First-principles data

r2SCAN+rVV10 run on clean Cu(111), O atom (bonded to C and Ti) of intact adsorbed Ti(OiPr)4, coverage 0.67 per nm² finished: length of the O–C bond = 1.42 Å, length of the O–Ti bond = 1.77 Å, height z (z = 0 at the top heavy atom of the adsorbate-free surface) = 4.7 Å
r2SCAN+rVV10 run on amorphous SiO2 with surface densities of 2.1 OSi(CH3)3 and 2.1 OH per nm², O atom (in C3H6O2; bonded to C, and to Si of the surface) of reacted EtCOOH (turned into C4H9O2 (with CH3 from the slab, on Si)), coverage 0.69 per nm² (remark: one small patch, and a learned potential made the glass; the surface is metastable, as it has a lower form; other products may be lower) finished: length of the O–C bond = 1.42 Å, adsorbate–substrate bond distance d(O–Si) = 1.64 Å, height z (z = 0 at the top heavy atom of the adsorbate-free surface) = -0.2 Å